(013)-oriented ordered Rb<sub>0.25</sub>K<sub>0.5</sub>Li<sub>0.25</sub>Ge<sub>0.5</sub>Si<sub>0.5</sub> surface (Pnma, no. 62) by DFT (r2SCAN) -> surface energy per unit area 0.3 J m⁻²
(0001)-oriented Ta<sub>2</sub>Mn<sub>3</sub>Co surface (R-3m, no. 166) by DFT (r2SCAN) -> surface energy per unit area 2.8 J m⁻²
NbVO<sub>5</sub> (Cm, no. 8) by DFT (r2SCAN) -> cell volume per atom 13 Å^3/atom
Ni<sub>2</sub>CoSe<sub>6</sub> (Pbca, no. 61) by DFT (r2SCAN) -> ΔH<sub>f</sub> -0.3 eV atom⁻¹